ZrTi3S4Se4, sheet
functional: HSE03
EA: 5.30 eV

Zn₃CdS₂Te₂ (space group Pm), neutral Te_Zn center (site 3 of 3), 32-atom cell
functional: HSE06
average outward displacement of the defect's nearest neighbors: 0.257 Å
largest displacement of a host atom: 0.656 Å